compound	space group	system	functional	remark	result
cubic aluminium antimonide	F$\bar{4}$3m, cubic	under +2.25% shear between [110] and [001]	DFT (LDA)	-	lowest optical phonon at the zone centre (negative if imaginary) 314.0 cm⁻¹
ScAlPAs	Cm	-	PET-OMat-S (machine-learned potential)	-	lowest optical phonon at the zone centre (negative if imaginary) 46.81 cm⁻¹
orthorhombic RhPtZnSn	Pmmm, orthorhombic	-	PET-MAD-S 1.6 (machine-learned potential)	-	lowest optical phonon at the zone centre (negative if imaginary) 78.22 cm⁻¹
cubic Fr$_2$MoCuI$_6$	Fm$\bar{3}$m, cubic	-	DFT-PBEsol	not the ground state	lowest optical phonon at the zone centre (negative if imaginary) 16.16 cm⁻¹
tetragonal ordered SrSe$_{0.75}$Te$_{0.25}$	I4/mmm, tetragonal	-	PET-MAD-S 1.6 (machine-learned potential)	-	lowest optical phonon at the zone centre (negative if imaginary) 59.58 cm⁻¹
NiAs-type aluminium arsenide	-	ε_[0001] = -1%, uniaxial	DFT (LDA)	-	lowest optical phonon at the zone centre (negative if imaginary) 166.8 cm⁻¹
monoclinic PSI	C2/m, monoclinic	-	rVV10	-	lowest optical phonon at the zone centre (negative if imaginary) -163.0 cm⁻¹
Rh2PtGa	P4/mmm	-	PET-OMat-S (machine-learned potential)	-	lowest optical phonon at the zone centre (negative if imaginary) 94.22 cm⁻¹
monoclinic Sb2SSeTe	P2_1/m, no. 11	-	PET-OMat-S+D3(BJ) (machine-learned potential)	-	lowest optical phonon at the zone centre (negative if imaginary) 52.96 cm⁻¹
trigonal HfV$_3$Si$_2$C$_6$	P3m1, trigonal	-	MACE-MPA-0 (machine-learned potential)	-	lowest optical phonon at the zone centre (negative if imaginary) 27.31 cm⁻¹
Zn2GaAl3O8	R-3m	+1.2% biaxial strain in the (0001) plane	DFT-r2SCAN	-	lowest optical phonon at the zone centre (negative if imaginary) 183.0 cm⁻¹; mean lattice thermal conductivity at 300 K 22.78 W/(m K); lattice thermal conductivity across the c axis at 300 K 22.05 W/(m K); lattice thermal conductivity along the c axis at 300 K 24.24 W/(m K); mean lattice thermal conductivity at 300 K with a single isotope of each element 23.29 W/(m K)
cubic Cr$_6$AlGe	Pm$\bar{3}$, cubic	-	DFT-PBEsol	-	lowest optical phonon at the zone centre (negative if imaginary) 166.6 cm⁻¹